DFT results

| compound | symmetry | system | method | remark | result |
|---|---|---|---|---|---|
| a-Si₃N₄ with 4.3 NH₂/nm² and 4.3 NH/nm² | - | H2O adsorbed on a full inhibitor layer of benzenethiol (bound by PhSH + NH2* → C6H5S* + NH3; 3.4 per nm²), 1.16 nm² cell | rev-vdW-DF2//r²SCAN+rVV10 | r2SCAN+rVV10 missed its lab check on layers' densities and losses; one patch of a glass that a learned potential made; the slab has a lower form | molecular adsorption energy (negative if bound) -0.29 eV |
| Ga/Ta co-substituted Pca2₁ Hf₀.₅Zr₀.₅O₂ (Ga on 12.5% of cation sites, Ta on 12.5% of cation sites) | - | stress-free, one quasi-random Hf12Zr12Ga4Ta4O64 cell, single domain, axis 1 the long one and 3 along the polarization as counted from fluorite | r2SCAN | not checked against measurements; the polar phase is strongly distorted | elastic constant C44 69 GPa; elastic constant C55 30 GPa; elastic constant C66 76 GPa |
| (001)-oriented anatase TiO₂ after surface hydroxylation (4.7 × 10¹⁴ terminal OH groups/cm²) | - | surface Ti atom (bonded to 4 O, and to S of the adsorbate; 1.5 Å below the adsorbate-free surface's top heavy atom) beside the adsorbed product of the step OH* + EtSH → SEt* + H2O, coverage 0.78 per nm² | PBEsol ΔSCF on r²SCAN+rVV10 geometries | its lab check passed, but had no case like this; the real surface's full reconstruction is left out; its calibration, in a metal, may not carry over; the product may have lower forms; less sure for a transition metal in a compound | core-level Ti 2p3/2 binding energy (from the vacuum level of the adsorbate-free surface, calibrated to one measured line) 462.41 eV |
| rock salt Al0.67Sc0.33N with B on 4.17% of the cation sites | - | stress-free, one quasi-random Al30Sc16B2N48 cell | r²SCAN+rVV10 | - | volume per cation site 18.81 Å³ |
| SiBrI₃* on Si-terminated t-MoSi₂(112) | - | - | r²SCAN+rVV10//rev-vdW-DF2 | the same calculation in rev-vdW-DF2 missed its lab check on binding energies | harmonic free energy of adsorption at 10 Pa (200 °C) 0.54 eV; harmonic free energy of adsorption at 10 Pa (300 °C) 0.80 eV; harmonic free energy of adsorption at 10 Pa (400 °C) 1.07 eV |
| quartz (silicon dioxide) | P3₂21 | Ge substitutional on Si paired with a P substitutional on Si, charge 0, spin 1/2, about C1 symmetry, nucleus: Ge with 4 O at 1.78 to 2.12 Å, part of the defect and with the most spin | r²SCAN on HSE06 geometries | this charge is never the stable one; the isotropic part lacks core polarization | isotropic ⁷³Ge hyperfine coupling a -866 MHz; axial ⁷³Ge hyperfine coupling b (A∥ = a + 2b) -15.1 MHz |
| amorphous InGaZnO4 (cooled at 270 K/ps) | - | O atom (bonded to 1 In and 2 Ga; 2.71 Å from the defect) at an O vacancy holding one H (charge +1; as H on metal; the missing O was bonded to 1 In, 1 Ga and 2 Zn; nearest metals Zn at 1.6 Å, In at 2.2 Å, Zn at 2.6 Å, Ga at 3.1 Å and In at 3.4 Å) | LAK on r²SCAN geometries | such values missed their lab check; a learned potential made the glass; includes a lasting rearrangement of the glass | quadrupole coupling C_Q of ¹⁷O 4.70 MHz |
| clean (0001) surface of ruthenium | - | band of the skeletal bend at CH bonded to two C and Ru (mixed with the skeletal bend at C bonded to two C and N; 2 modes per cell) at the reacting site after the step aniline → NHPh* + H* (aniline dissociates at a bond to H), 1.0 nm² cell | r²SCAN+rVV10 | not checked against measurements; the product may have lower forms | infrared intensity (per cell, field normal to the surface) 0.4 km/mol |
| SiHCl₃ + SiH₃N(CH₃)₂ → SiCl₃N(CH₃)₂ + SiH₄ (gas-phase ligand exchange) | - | - | ωB97X-D3(BJ) | - | reaction entropy at 298 K and 1 bar -22.0 J/(mol K); zero-point contribution to the reaction enthalpy -4.1 kJ/mol |
| iridium dioxide | P4₂/mnm | interstitial W | RPBE on r²SCAN geometries | not checked against measurements; it pushes an atom of Ir off its site | solution energy (against bulk W) 2.60 eV |
| wurtzite GaN with Gd on 33.3% of the cation sites | - | (0001) film at +3% biaxial strain, one quasi-random Ga32Gd16N48 cell, single domain | r2SCAN | not checked against measurements | piezoelectric constant e33 1.96 C/m²; piezoelectric constant e31 -0.41 C/m²; piezoelectric constant e15 -0.15 C/m²; piezoelectric constant e31,f of a clamped film -1.36 C/m² |
| Rh at an W site in a-WN | - | mean over sites | r2SCAN | not checked against measurements; a learned potential made the glass; some hops differ from the host atom's; sites were chosen for an easy hop of the host's atom | binding energy to a neighbouring W vacancy (positive if they attract) -0.28 eV |
| Fe substituting for Ti with an associated O vacancy at the (100) 180° domain wall in the tetragonal phase of PbTiO₃ | - | with a and b clamped to SrTiO3, charge +1, defect at (0.5, 0.5, 0.5) and (0, 0.5, 0.5) of the non-polar parent's cell, one defect per 65 Å² of wall, wall moving held flat | LDA on r²SCAN+rVV10 geometries | not checked against measurements; uncorrected for its images' field, which can attract the wall; may not be converged with the cell's length | barrier for the wall to step through the defect (easier direction) 0.112 eV; barrier for the wall to step through the defect (harder direction) 0.390 eV; highest overall climb for the wall to pass the defect (easier direction) 0.709 eV; highest overall climb for the wall to pass the defect (harder direction) 0.710 eV |
| the gas-phase reaction ZrCl3(OSiH3) → ZrCl3 + OSiH3 | - | - | a collision-limit estimate on r²SCAN-D4//PBE0-D3(BJ) | not checked against measurements | log10 of an upper bound on the high-pressure rate constant in s⁻¹ (200 °C) -40.5; log10 of an upper bound on the high-pressure rate constant in s⁻¹ (300 °C) -30.1; log10 of an upper bound on the high-pressure rate constant in s⁻¹ (400 °C) -22.9 |
| amorphous oxide of In and Ga in the atomic ratio 1:2 | - | O atom (bonded to 1 In and 2 Ga; 3.69 Å from the defect) at an O vacancy holding one H (charge -1; as H on metal; the missing O was bonded to 2 In and 1 Ga; nearest metals Ga at 1.5 Å, In at 2.0 Å, In at 2.4 Å, Ga at 3.0 Å and Ga at 3.4 Å) | r2SCAN | not checked against measurements; a learned potential made the glass; metals trap two of the electrons, and in HSE06 such forms are almost never as stable as charge +1; without the cell's charged background, about 0.2 eV higher per unit of positive charge; with the core hole its sign may differ | initial-state O 1s binding-energy shift (relative to its element's mean in the defect-free film) -0.20 eV; initial-state O 1s binding-energy shift (relative to the same atom without the defect) -0.04 eV |
| amorphous oxide of Ga and Zn in the atomic ratio 1:5 | - | Zn atom (neighbours O at 1.93, 1.95, 1.96 and 2.02 Å; nearest metal Ga at 2.93 Å; 2.79 Å from the defect) at an O vacancy (charge +1; the missing O was bonded to 1 Ga and 2 Zn; nearest metals Ga at 1.8 Å, Zn at 2.0 Å, Zn at 2.7 Å, Zn at 2.8 Å and Zn at 2.8 Å) | HSE06 on r²SCAN geometries | not checked against measurements; a learned potential made the glass; the isotropic part lacks core polarization; this form is never the stable one in HSE06 | isotropic ⁶⁷Zn hyperfine coupling -9.6 MHz; principal ⁶⁷Zn hyperfine value (smallest in size) -8.8 MHz; principal ⁶⁷Zn hyperfine value (middle in size) -9.8 MHz; principal ⁶⁷Zn hyperfine value (largest in size) -10.1 MHz |
| H loss from cyclic CCHCHCHCH* to cyclic CCCHCHCH* and adsorbed H on Al-terminated RuAl(100) | - | - | rev-vdW-DF2 | not checked against measurements | reaction energy (each species adsorbed separately) -0.01 eV |
| aqueous oxidation of the Si-Si bond of Si(OH)3-SiH3 (a cluster model of silicon) by H2O2 with H3O⁺ | - | 3 further explicit waters, etchant at 1 mol/L, its parts already together, multistep oxidation | PBE0-D3(BJ)/SMD//B3LYP-D4 | this method missed its lab check; the change with temperature is unreliable | log10 of the Eyring rate per bond in s⁻¹ (80 °C, 1 mol/L of preassociated etchant) -0.2 |
| aluminum nitride | P6₃mc | ordered alloy formed by replacing 1 out of every 8 Al atoms with Cd, wurtzite structure, neutral Al7CdN8 cell of symmetry P3m1, in tension along [0001], other stresses relaxed | PBEsol | - | true tensile stress (at 13.8% tensile strain) 33.4 GPa; true tensile stress (at 14.4% tensile strain) 33.5 GPa |
| corundum (aluminum oxide) | - | C substitutional on Al paired with the O self-interstitial, charge +1, C1 symmetry, atom: the defect's O, with 1 C and 1 O as neighbours | r2SCAN | - | on-site force constant (stiffest axis, with all other atoms held) 35.3 eV/Å²; on-site force constant (middle axis, with all other atoms held) 25.2 eV/Å²; on-site force constant (softest axis, with all other atoms held) 8.77 eV/Å² |
| aqueous Si etch reaction in which water assisted by NH2(CH2)2NH2 splits the Si-Si bond of the model cluster SiH₂(SiH₃)-SiH₃ | - | 3 further explicit waters, etchant at 1 mol/L, associative path | r²SCAN-D4/SMD//B3LYP-D4 | this method missed its lab check | Gibbs energy of the fourth transition state relative to the separated reactants (H transfer, 25 °C) 51.6 kJ/mol; Gibbs energy of the product complex relative to the separated reactants (25 °C) -40.9 kJ/mol |
| Cu₂O(100) with a bridging OH density of 5.6 nm⁻², as a model of the native oxide on Cu | - | reaction AlMe3 → AlMe2* + Me* (AlMe3 = trimethylaluminium), 1.43 nm² cell | r²SCAN+rVV10 | the saddle covers only part of the step | Bader charge of the reacting Cu atom at the transition state 0.61 e; Bader charge of the reacting O atom at the transition state -1.35 e; Bader charge of the reacting Al atom at the transition state 2.42 e; Bader charge of the reacting C atom at the transition state -0.59 e |
| GaAs(001)-β2(2×4), clean | - | reaction PH3(g) → PH2* + H* (dissociative adsorption; PH2 goes to the Ga atom and H to the As atom) at a threefold atom at the trench's edge and the dimer atom that it bears (bare Ga and bare As), 2.55 nm² cell | rev-vdW-DF2//r²SCAN+rVV10 | r2SCAN+rVV10 missed its lab check on barriers | activation barrier (from the adsorbed state) 1.18 eV; transition-state energy (relative to the separated reactants) 0.52 eV; reverse barrier 1.08 eV |
| missing O atom near the interface of amorphous SiO₂ with amorphous InGaZnO₄, atomistic model 2 | - | 2.3 Å into the amorphous InGaZnO4 from interface 1, total charge 0, reaction: the O vacancy + H2 → 2 H on its cations | r²SCAN + transition-state theory with a kT/h prefactor | one path at one site in one model; not checked against measurements | log10 of the zero-point-corrected forward rate per second (at 125 °C) 3.0; log10 of the zero-point-corrected forward rate per second (at 400 °C) 7.3; log10 of the zero-point-corrected reverse rate per second (at 125 °C) -7.0; log10 of the zero-point-corrected reverse rate per second (at 400 °C) 1.3 |